DFT results

SrCa3N2F2 (R-3m) / r2SCAN / electron effective mass m*: 0.44 m_0
SnBaTe2 (R-3m) / mBEEF / electron effective mass m*: 0.25 m_0
Bi3GaAl2Rb3H3 (R3) / LDA / electron effective mass m*: 0.05 m_0
MgGa2Se4 (I-42m) / HLE16 / electron effective mass m*: 0.26 m_0
HfSnSi2O7 (C2) / r2SCAN / electron effective mass m*: 1.13 m_0
Cs2ZnGeTe4 (I-42m) / HLE17 / electron effective mass m*: 0.63 m_0
ThLi2Rb2O4 (C2/m) / mBEEF / electron effective mass m*: 0.58 m_0
Zn4SSeTe2 (I-42m) / vdW-DF3-opt1 / electron effective mass m*: 0.10 m_0